Computed values

NH₃ on the (101) surface of α-cristobalite SiO₂ carrying 4.9 Si–CH₃ groups per nm², coverage 0.61 per nm², intact; HSE06-D3//r2SCAN+rVV10 (remark: not checked against measurements); adsorption energy (negative if bound): -0.24 eV